Task: estimate the TASK result for Ba3Mn3Zn3Se8S [Cm] (far pair) (remark: not the ground state).
Answer: cell spin magnetic moment 29.99 μB and max. atomic spin moment ms 4.596 μB

Task: estimate the N12 result for manganese substituting for zinc in ZnCu6O8 [Fm-3m, #225] (1 in 4) (remark: doubtful).
Answer: cell spin magnetic moment 1.035 μB

Q: What does r²SCAN+D3(BJ) give for niobium substituting for zinc in ZnSe (1 in 16)?
A: The cell spin magnetic moment is 2.926 μB and the max. atomic spin moment ms is 1.797 μB.

Q: What does HSE06+D3(BJ) give for sulfur substituting for bromine (site 3 of 3) in Sc2H2ClBr3 [P3m1, #156] (1 in 12) (remark: doubtful)?
A: The cell spin magnetic moment is 1 μB and the max. atomic spin moment ms is 0.350 μB.

Task: estimate the r²SCAN-L result for P substituting for O in MoO2 [Fm-3m] (1 in 32).
Answer: cell spin magnetic moment 31 μB and max. atomic spin moment ms 1.778 μB

Q: What does r²SCAN give for a neutral antimony antisite on the gallium site (site 3 of 5) in Al3Ga5Sb8 [Cm, #8] (48-atom cell) (remark: doubtful)?
A: The cell spin magnetic moment is 0.179 μB and the max. atomic spin moment ms is 0.020 μB.

Q: What does r²SCAN+D3(BJ) give for Bi substituting for S (site 2 of 6) in Mg3Cd4S6Se [Cm] (1 in 12)?
A: The cell spin magnetic moment is 1 μB and the max. atomic spin moment ms is 0.338 μB.

Q: What does optB88-vdW give for a neutral Al vacancy (site 2 of 2) in BiFeAl2O6 [R3] (40-atom cell) (remark: not the ground state)?
A: The cell spin magnetic moment is 17 μB and the max. atomic spin moment ms is 3.981 μB.

Task: estimate the AM05 result for platinum substituting for aluminum in 2H-AlAgO2 (12.5% Pt) (remark: doubtful).
Answer: cell spin magnetic moment 0.005 μB and max. atomic spin moment ms 0.002 μB

Task: estimate the r²SCAN result for Al substituting for Sn in SnWO5 [C2] (1 in 4).
Answer: cell spin magnetic moment 1 μB and max. atomic spin moment ms 0.707 μB

Q: What does r²SCAN give for a neutral boron vacancy in Rh6Mn2B [Fm-3m, #225] (36-atom cell) (remark: doubtful)?
A: The cell spin magnetic moment is 32.37 μB.

Q: What does r²SCAN+D3(BJ)-ATM give for silver substituting for cadmium in ZnCdMg2S4 [I-42m, #121] (1 in 5)?
A: The cell spin magnetic moment is 1 μB and the max. atomic spin moment ms is 0.224 μB.

Task: estimate the rSCAN result for arsenic substituting for oxygen in Föppl-structure LiO (2.78% As).
Answer: cell spin magnetic moment 1 μB and max. atomic spin moment ms 0.322 μB

Q: What does rVV10 give for phosphorus substituting for sulfur (site 4 of 5) in Ga8Te3S5 [P1, #1] (1 in 10) (remark: doubtful)?
A: The cell spin magnetic moment is 0.324 μB and the max. atomic spin moment ms is 0.047 μB.

Task: estimate the PBEsol result for germanium substituting for arsenic in ZrSrAs2O8 [C2/m, #12] (1 in 6).
Answer: cell spin magnetic moment 1 μB and max. atomic spin moment ms 0.486 μB

Q: What does WC give for tantalum substituting for tungsten in double perovskite WZnBa2O6 (1 in 4) (remark: doubtful: the moment doesn't fit the electron count, so bands are partly filled on this k-mesh)?
A: The cell spin magnetic moment is 0.732 μB and the max. atomic spin moment ms is 0.067 μB.